First-principles data

TlSbSn2O6 (Amm2) by DFT (PBEsol) => volume 13.8 Å³ per atom